## elemental silicon, pair made of a Si vacancy and F in an interstitial position, charge 0, spin 1/2, about Cs symmetry, nucleus: Si with 3 Si at 2.32 to 2.33 Å, with the most spin
HSE06 results
atomic spin population (Voronoi partitioning): 0.554 electrons
s-orbital spin population in the atom's PAW sphere: 0.034 electrons
p contribution to the site's PAW-sphere spin magnetisation: 0.196 electrons
Nd↑ − Nd↓ in the atom's PAW sphere: -0.002 electrons

## 4H-carborundum, pair made of H in an interstitial position and H in an interstitial position, 4H polytype, charge -1, spin 1/2, about C1 symmetry, nucleus: Si with 4 C at 1.89 to 1.90 Å and 1 H at 1.95 Å, 1.95 Å from the atom with the most spin
r²SCAN on HSE06 geometries results
remark: this charge is never the stable one
atomic spin population (Voronoi partitioning): 0.014 electrons

## monoclinic hafnium(IV) oxide, pair made of Al substituting for Hf and H in an interstitial position, charge +1, spin 1/2, about C1 symmetry, nucleus: Hf with 7 O at 2.01 to 2.29 Å, 2.13 Å from the atom with the most spin
HSE06 results
remark: a lower, rearranged state exists
atomic spin population (Voronoi partitioning): -0.014 electrons
s-orbital spin population in the atom's PAW sphere: -0.001 electrons
p contribution to the site's PAW-sphere spin magnetisation: -0.001 electrons
Nd↑ − Nd↓ in the atom's PAW sphere: -0.013 electrons

## α-quartz silicon(IV) oxide (space group P3₂21, trigonal), pair made of B substituting for Si and F in an interstitial position, charge -1, spin 1/2, about C1 symmetry, nucleus: Si with 5 O at 1.64 to 1.84 Å, 1.84 Å from the atom with the most spin
PBEsol on HSE06 geometries results
atomic spin population (Voronoi partitioning): -0.006 electrons